Simulation summary

Crystal	Symmetry	System	Method	Static permittivity, as AMSET was given it	Polar phonon's effective energy [meV]
GeSbTe	No. 156	temperature: 300, bands: hse06, carriers: electrons, doping: 19	phonons at Γ and the response to a field (r2SCAN+rVV10)	66.3	16
Hg3ZnS4	I-42m	temperature: 600, bands: hse06, carriers: electrons, doping: 19	phonons at Γ and the response to a field (r2SCAN+rVV10)	19.0	21
Zn$_2$GeAs$_2$I$_2$	No. 115	temperature: 600, bands: hse06, carriers: electrons, doping: 19	phonons at Γ and the response to a field (r2SCAN+rVV10)	9.8	13
RbGe3As3	Pnma	temperature: 300, bands: hse06, carriers: holes, doping: 19	phonons at Γ and the response to a field (r2SCAN)	10.6	12
Cu$_3$HgZn$_2$GaSiTe$_8$	No. 81	temperature: 600, bands: hse06, carriers: holes, doping: 19	phonons at Γ and the response to a field (r2SCAN)	13.8	17
AuInGeTe$_4$	No. 82	temperature: 900, bands: hse06, carriers: electrons, doping: 19	phonons at Γ and the response to a field (r2SCAN)	16.2	17
Sr2Ge	Fm-3m	temperature: 600, bands: hse06, carriers: electrons, doping: 19	phonons at Γ and the response to a field (r2SCAN)	16.2	20
Ag2ZnGeTe4	Pc	temperature: 900, bands: hse06, carriers: holes, doping: 19	phonons at Γ and the response to a field (r2SCAN+rVV10)	12.2	19
ScInO$_3$	No. 148	-	phonons at Γ and the response to a field (r2SCAN)	14.9	77
Mg$_{13}$HgSi$_7$	No. 146	temperature: 300, bands: hse06, carriers: holes, doping: 19	phonons at Γ and the response to a field (r2SCAN)	24.4	32
Cd2AuGaTe4	I-42m	temperature: 600, bands: hse06, carriers: holes, doping: 19	phonons at Γ and the response to a field (r2SCAN+rVV10)	14.0	16
TlIn$_3$S$_3$	No. 58	temperature: 600, bands: hse06, carriers: holes, doping: 19	phonons at Γ and the response to a field (r2SCAN+rVV10)	19.6	23